Calculations on CaLa3Zn2 (space group P4/mmm) with DFT (r2SCAN) yield a log moment slope with log volume of -0.71 and a hydrostatic bulk modulus of 29.0 GPa.

With DFT (r2SCAN), we obtain for CoRbS3Sc (space group P2_1/m) a field gradient Vzz (Rb) of -3.92 ×10²¹ V/m², a field gradient's asymmetry (Rb) of 0.66, a quadrupole coupling size (Rb) of 12.7 MHz, a highest NQR line (Rb) of 6.77 MHz, a field gradient Vzz (Co) of 4.08 ×10²¹ V/m² and a field gradient's asymmetry (Co) of 0.34.

With GW (G0W0 from r²SCAN), we obtain for BrO4Y3 (space group Cmcm) a calculated band gap of 6.35 eV.

Calculations on AgMnO6Te (space group P-31c) with DFT (r2SCAN) yield a mean Bader charge (Ag) of 1.14 e, a mean Bader charge (Mn) of 1.99 e, a mean Bader charge (Te) of 3.39 e and a mean Bader charge (O) of -1.09 e.

Calculations on Sc3MgFe8 (space group R3m) with DFT (r2SCAN) yield a magnetisation of 1.06 T and a spin polarisation at Fermi level of -45 %.

Calculations on AuRuF6 (space group C2/m) with r²SCAN+rVV10 yield a mean Bader charge (Au) of 0.92 e, a mean Bader charge (Ru) of 2.46 e and a mean Bader charge (F) of -0.56 e.

With DFT (r2SCAN), we obtain for HfTi2V (space group P4/mmm) a wavelength (dip in reflectance) of 480 nm and a reflectance (dip in reflectance) of 46 %.

Calculations on Mg5Zr7 (space group Cm) with DFT (r2SCAN) yield an electrons per atom (filled shells, Zr 4d) of 3.3 and a band centre from the Fermi level (filled shells, Zr 4d) of -1.33 eV.

Calculations on the 119Sn nuclear gamma resonance (NGR) spectrum of Pd2RhScSn3Y2 (space group Amm2) with DFT (r2SCAN) yield a mean isomer shift against CaSnO3 or SnO2 of 1.66 mm/s.

Calculations on Fe4NiPd3 (space group C2/m) with hybrid DFT (HSE06) yield a calculated band gap of 0.00 eV.

With DFT (r2SCAN), we obtain for HfInIrRu (space group F-43m) a states at Fermi level with spin-orbit coupling of 0.09 per eV per atom.

With DFT (r2SCAN), we obtain for Al4PdRu3 (space group Pmmm) an electrons per atom (filled shells, Ru 4d) of 7.7, a band centre from the Fermi level (filled shells, Ru 4d) of -2.07 eV, an electrons per atom (filled shells, Pd 4d) of 9.3, a band centre from the Fermi level (filled shells, Pd 4d) of -3.90 eV, an electrons per atom (filled shells, Al 3p) of 2.0 and a band centre from the Fermi level (filled shells, Al 3p) of -3.82 eV.